| compound | case | functional | remark | result |
|---|---|---|---|---|
| clean Si(100)-p(2×2) (buckled dimers) + 1.7 HF/nm² | recoil ejection of F from the surface, fluorine at the very top of the slab, attached through 1 F–Si bond, recoiling perpendicularly outward, 0 K, 1.18 nm² cell | r²SCAN | - | length of its F-Si bond to the surface (before the kick) 1.62 Å; Bader charge of the kicked F (before the kick) -0.86 e |
| interstitial O in amorphous Ga-Zn oxide (Ga:Zn = 1:5) | at a site where it rests at charge 0 as a peroxide ion, with O bonded to Zn at 1.99 Å, Zn at 2.02 Å, and O bonded to Zn at 2.05 Å, Zn at 2.12 Å, Fermi level at the conduction band minimum, against ½O2 | HSE | a learned potential made the glass; not checked against measurements, and a related check on crystals missed; one site in one model | formation energy (charge 0) 0.64 eV; formation energy (charge -2) -1.82 eV |
| rhombohedral MoS2 | Co substitutional on Mo (Co(Mo)) | r2SCAN+rVV10 | - | unpaired electrons (charge -2) 5; local moment on the Co atom (charge -2, in its PAW sphere) 2.46 μB |
| gaseous Ru(NH2)2 | name: diamidoruthenium | ωB97M-V//ωB97X-D3(BJ) | a ground state's spin is unsure | electronic energy of the quintet relative to the triplet 0.14 eV |
| a-HfO2 with a surface OH coverage of 6.7 per nm² | reaction O-H* + HfCp2Me2 → O-Hf(C5H5)Me2* + CpH (HfCp2Me2 = bis(cyclopentadienyl)dimethylhafnium) at a full inhibitor layer of acetylacetone (enol) (bound by Hacac + OH* → C5H7O2* + H2O; 3.3 per nm²), in-plane cell area 1.19 nm², pressure of the gas 10 Pa | transition-state theory on ωB97M-V//r2SCAN+rVV10 | not checked against measurements; from a constrained structure, not a true saddle; one patch of a glass that a learned potential made; the final products' energy is unknown; with estimated vibrations | log10 of the net rate per site in s⁻¹, ignoring competing reactions (150 °C) -45.7; log10 of the net rate per site in s⁻¹, ignoring competing reactions (250 °C) -37.5; log10 of the net rate per site in s⁻¹, ignoring competing reactions (350 °C) -31.9 |
| amorphous Si3N4 with 4.3 × 10¹⁴ F/cm² and 4.3 × 10¹⁴ NH/cm² | tricarbonyl(trimethylenemethane)ruthenium adsorbed, simulation cell cross-section 1.16 nm² | ωB97M-V//r2SCAN+rVV10 | not checked against measurements; one patch of a glass that a learned potential made; the slab has a lower form | molecular adsorption energy (negative if bound) -0.73 eV |
| clean hexagonal La2O3(0001) | Si atom (in C3H9Si; bonded to 3 C, and to O of the surface) of the adsorbed product of the step SiMe3(NMe2) → SiMe3* + NMe2*, 0.83 nm⁻² coverage | r2SCAN on r2SCAN+rVV10 geometries | the product may have lower forms | Bader charge of Si (ground state) 2.90 e |
| (101) surface of α-cristobalite SiO2 with a single-silanol density of 4.9 nm⁻² | etch step (*O)3Si(SH) + HCl(g) → (*O)3SiCl + H2S(g) (HCl replacing SH), supercell cross-section 1.63 nm² | HSE06-D3(BJ)//r2SCAN+rVV10 with a CCSD(T) cluster correction | r2SCAN+rVV10 missed its lab check on barriers; a higher saddle may lie on the way; a lower path may exist; the saddle covers only a later part of the step; the saddle covers only part of the step | reverse barrier (from the adsorbed products) 1.77 eV |